formula	space group	case	functional	remark	result	experiment
B-type gadolinium oxide	-	-	r2SCAN meta-GGA	-	formation energy -3.70 eV/atom	formation enthalpy -1819.6 kJ/mol (monoclinic, 298 K)
LiRaSF	P4/nmm	-	r2SCAN meta-GGA	-	theoretical band gap 4.21 eV	-
CrLaSrO4	I4mm, #107	-	r2SCAN meta-GGA	-	volume 13.2 Å³/atom	-
LiZnSi	P-6m2	-	r2SCAN meta-GGA	-	magnetic moment 0.00 μB/atom	-
LiB4Se3	R-3, #148	-	r2SCAN meta-GGA	-	formation energy -0.30 eV/atom	-
Li2MnReO6	R3	-	r2SCAN meta-GGA	the magnetic order is undecided	largest atomic moment 3.93 μB; magnetisation 0.12 T; lead of parallel spins over the best other order -27.2 meV per magnetic atom	-
Ni3Ta3SiB2	P-62m, #189	-	r2SCAN meta-GGA	-	volume 11.7 Å³/atom	-
BaSbO5H3	P-1, #2	-	r2SCAN+rVV10	-	bulk modulus 60 GPa	-
AgBSe2	I-42d, #122	-	r2SCAN meta-GGA	-	electronic permittivity by r2SCAN 8.08	-
K2Sc2GeTe5	R3m	-	r2SCAN+rVV10	-	magnetic moment 0.00 μB/atom	-
Sc2CuLiS4	C2/m, #12	-	r2SCAN meta-GGA	-	density 3.47 g/cm³; energy above competing phases 68 meV/atom; cohesive energy 4.86 eV/atom	-
BiTi6Sb	R-3, #148	-	GGA-PBE	-	density 7.01 g/cm³; energy above competing phases 2 meV/atom; cohesive energy 4.86 eV/atom; states at Fermi level 1.71 per eV per atom	-
MgCs2I4	I4/mmm, #139	-	r2SCAN+rVV10	-	magnetic moment 0.00 μB/atom	-
ScLiSe2	Imma, #74	-	r2SCAN+D4	-	theoretical band gap 0.69 eV	-
VNCl	Pmmn, #59	-	r2SCAN+rVV10	-	largest atomic moment 0.87 μB; magnetisation 0.24 T; size of the spin polarisation at Fermi level 75 %; lead of parallel spins over the best other order 1 meV per magnetic atom	-
FeCs3F5	C2/c, #15	-	r2SCAN+U	-	formation energy -2.72 eV/atom	-
MgLu2BaO5	Cmcm, #63	without spin polarization	HSE06 hybrid DFT	-	theoretical least direct gap 5.18 eV; density 7.83 g/cm³	-
Cu3Cs2S4	Fmmm, #69	-	r2SCAN meta-GGA	-	theoretical band gap 0.00 eV	-
Lu6O7S2	R-3, #148	-	r2SCAN meta-GGA	-	volume 14.6 Å³/atom	-
Lu2Co15Ni2	R-3m	-	r2SCAN meta-GGA	-	formation energy -0.09 eV/atom	-
MnKSe2	I-4m2, #119	-	GGA-PBE	-	magnetic moment 1.00 μB/atom	-
CdCu2O2	I-42d, #122	-	r2SCAN meta-GGA	-	formation energy -0.70 eV/atom	-
Ni4Mn4Li3Ge4	R3m, #160	-	r2SCAN meta-GGA	-	formation energy -0.33 eV/atom	-
HgCl	I4/mmm	-	r2SCAN meta-GGA	-	magnetic moment 0.00 μB/atom	-